compound & system & functional & remark & In 1s binding energy shift without final-state effects, relative to the In average in the defect-free film [eV] & initial-state In 1s core-level binding energy shift relative to the same atom in the defect-free structure [eV] \\
\hline
non-crystalline InGaZnO$_4$ & In atom (bonded to 6 O; 2.79 Å from the defect) at interstitial H (charge -1; as a hydroxyl; nearest metals Ga at 2.5 Å, Ga at 2.7 Å, In at 2.8 Å, Ga at 3.2 Å and Zn at 3.2 Å) & r2SCAN meta-GGA & not checked against measurements; a learned potential made the glass; it may ionize in a larger cell; metals trap two of the electrons, and in HSE06 such forms are almost never as stable as charge +1; includes a lasting rearrangement of the glass; without the cell's charged background, about 0.2 eV higher per unit of positive charge; with the core hole its sign may differ & 0.14 & -0.18 \\